Calculated properties

[HSE06] AlNaTe2 (I4/mcm): calculated bandgap energy = 2.02 eV
[r2SCAN] Mg4In5Ga (P-1): modulus of elasticity in shear = 15.8 GPa, Young modulus = 42.8 GPa, Poisson's ratio (μ) = 0.35, ρ = 5.46 g cm⁻³, bulk modulus = 47.5 GPa, A^U = 0.27